Fe₉Co₂ (C2/m) was studied in r²SCAN, where its E_f equals -0.08 eV per atom. Ca₃MgTe₄ (R-3m) was studied in r²SCAN, where its E_f equals -1.68 eV per atom. scheelite-type NaYMo₂O₈ (I-4) was studied in r²SCAN, where its E_f equals -2.62 eV per atom. Within HSEsol, zircon-type LuVO4 (I41/amd) is found to have an E_f of -3.17 eV per atom. Within r²SCAN, Na2NiSe2 (Cmc21) is found to have an E_f of -0.88 eV per atom. Ag₃SbTe₃ (R-3) was studied in r2SCAN+rVV10, where its E_f equals -0.06 eV per atom. Within r²SCAN, L10 MnPd (P4/mmm) is found to have an E_f of -0.55 eV per atom. Within r²SCAN, ordered Mn₅Ge₁.₅Si₁.₅ (P-62m) is found to have an E_f of -0.27 eV per atom.